First-principles data

When the (101) surface of BaSc2As2 [I4/mmm] (4.2 Å film) is calculated with vdW-DF-cx (remark: doubtful: it includes the strain energy of another functional's geometry), the surface energy per unit area is 1.0 J m⁻². When a (100)-oriented surface of Ba$_2$Ge$_2$OY$_2$ [#139] (7.0 Å thick layer) is calculated with DFT (PBEsol), the surface energy per unit area is 1.0 J m⁻². When the (010) surface of MnRh6Al5 [Cmmm] (12.6 Å film) is calculated with HSE12s (remark: doubtful: it includes the strain energy of another functional's geometry), the surface energy per unit area is 2.3 J m⁻². We ran HSE12 on a (001)-oriented surface of scheelite NbO$_4$Y (10.9 Å thick layer) (remark: doubtful: it includes the strain energy of another functional's geometry) and found that its surface energy per unit area is 0.9 J m⁻². We ran r²SCAN+D3(BJ) on a (100)-oriented surface of Al$_2$GaN$_3$ [#119] (7.8 Å thick layer) and found that its surface energy per unit area is 2.6 J m⁻². We ran hybrid DFT (HSE06) on the (110) surface of Rh3PtAl4 [P4/mmm] (6.2 Å film) (remark: doubtful: it includes the strain energy of another functional's geometry) and found that its surface energy per unit area is 1.9 J m⁻². We ran hybrid DFT (HSE06) on a (0001)-oriented surface of AgAl$_4$Cu$_2$ [#166] (15.3 Å thick layer) (remark: doubtful: it includes the strain energy of another functional's geometry) and found that its surface energy per unit area is 0.8 J m⁻². When a (010)-oriented surface of CrNiP [#62] (7.0 Å thick layer) is calculated with DFT (r2SCAN) (remark: not the ground state), the surface energy per unit area is 1.9 J m⁻². When a (100)-oriented surface of BaCaP$_2$Zn [#36] (8.3 Å thick layer) is calculated with optPBE-vdW (remark: doubtful: it includes the strain energy of another functional's geometry), the surface energy per unit area is 0.9 J m⁻². We ran DFT (PBEsol) on the (110) surface of Sc3PdAg2 [P4/mmm] (9.4 Å film) and found that its surface energy per unit area is 1.3 J m⁻². We ran DFT (r2SCAN) on the (100) surface of YSc2N3 [Pmmn] (9.7 Å film) and found that its surface energy per unit area is 2.5 J m⁻². We ran SCAN on the (101) surface of Cs2GeCl4Br2 [I4/mmm] (11.9 Å film) and found that its surface energy per unit area is 0.1 J m⁻². We ran mBEEF on a (110)-oriented surface of Mo$_2$TaTi [#99] (4.4 Å thick layer) (remark: doubtful: it includes the strain energy of another functional's geometry) and found that its surface energy per unit area is 2.5 J m⁻². We ran DFT (PBEsol) on a (100)-oriented surface of AuBaNiSn$_2$ [#129] (9.4 Å thick layer) and found that its surface energy per unit area is 0.8 J m⁻². When the (010) surface of VPd6Cu5 [Cmmm] (17.5 Å film) is calculated with r²SCAN+SOC (remark: doubtful: it includes the strain energy of another functional's geometry), the surface energy per unit area is 1.6 J m⁻². We ran MACE-MPA-0 (machine-learned potential) on a (101)-oriented surface of Pd$_4$Te [#114] (7.9 Å thick layer) and found that its surface energy per unit area is 0.9 J m⁻². When the (11-20) surface of C40 NbSi2 [P6422] (8.7 Å film) is calculated with DFT (PBEsol), the surface energy per unit area is 2.3 J m⁻². We ran hybrid DFT (HSE06) on a (010)-oriented surface of Ir$_2$S$_3$ [#60] (12.0 Å thick layer) (remark: doubtful: it includes the strain energy of another functional's geometry) and found that its surface energy per unit area is 1.5 J m⁻². When a (111)-oriented surface of AuCu3-type Sn$_3$Y [#221] (5.4 Å thick layer) is calculated with DFT (LDA) (remark: doubtful: it includes the strain energy of another functional's geometry), the surface energy per unit area is 0.8 J m⁻². When a (11$\bar{2}$0)-oriented surface of CZr$_2$ [#166] (8.3 Å thick layer) is calculated with DFT (LDA) (remark: doubtful: it includes the strain energy of another functional's geometry), the surface energy per unit area is 2.7 J m⁻². We ran HSE12 on a (100)-oriented surface of AsGaMg [#5] (11.1 Å thick layer) (remark: doubtful: it includes the strain energy of another functional's geometry) and found that its surface energy per unit area is 0.5 J m⁻². We ran HSE12 on a (11$\bar{2}$0)-oriented surface of AlSc$_4$Zn$_3$ [#166] (7.0 Å thick layer) (remark: doubtful: it includes the strain energy of another functional's geometry) and found that its surface energy per unit area is 1.5 J m⁻². When a (11$\bar{2}$0)-oriented surface of As$_2$Hg [#164] (7.4 Å thick layer) is calculated with DFT (PBEsol), the surface energy per unit area is 0.3 J m⁻². When a (100)-oriented surface of Al$_2$AsGaSb$_2$ [#119] (4.2 Å thick layer) is calculated with DFT (r2SCAN), the surface energy per unit area is 0.5 J m⁻².